## tetragonal Cu9 Si2 Y1 (I4_1/amd, no. 141)
r2SCAN meta-GGA results
interband ε2 (3 eV): 12
interband ε2 (5 eV): 7.1

## triclinic Ba2 Cu2 F12 V1 (P-1, no. 2)
r²SCAN+U results
field gradient Vzz (Ba): -4.86 ×10²¹ V/m²
field gradient's asymmetry (Ba): 0.52
quadrupole coupling size (Ba): 27.7 MHz
highest NQR line (Ba): 14.5 MHz
field gradient Vzz (Cu): 20.4 ×10²¹ V/m²
field gradient's asymmetry (Cu): 0.90